Calculated properties

| crystal | symmetry | method | range-separation parameter μ [Å⁻¹] |
|---|---|---|---|
| ordered Mg0.5Zn0.5S | Pna2_1 | a fit to the RPA's screening (on r²SCAN's bands) | 1.23 |
| Ti8O13 | R-3 | a fit to the RPA's screening (on r²SCAN's bands) | 1.32 |
| CaNb2O4 | Pbcm | a fit to the RPA's screening (on r²SCAN's bands) | 1.39 |
| ordered ZnTe0.5S0.5 | Cm | a fit to the RPA's screening (on r²SCAN's bands) | 1.22 |
| CuInSeS | Cc | a fit to the RPA's screening (on r²SCAN's bands) | 1.21 |
| BaSe3 | P-42_1m | a fit to the RPA's screening (on r²SCAN's bands) | 1.23 |
| K2CdSnO4 | C2 | a fit to the RPA's screening (on r²SCAN's bands) | 1.32 |
| K3Cu(CN)4 | R3c | a fit to the RPA's screening (on r²SCAN's bands) | 1.31 |
| HgCd2Te3 | Cc | a fit to the RPA's screening (on r²SCAN's bands) | 1.11 |
| YMoN2 | P-1 | a fit to the RPA's screening (on r²SCAN's bands) | 1.49 |
| InAlSeS2 | Cmc21 | a fit to the RPA's screening (on r²SCAN's bands) | 1.21 |
| PaCl4F | I4/m | a fit to the RPA's screening (on r²SCAN's bands) | 1.26 |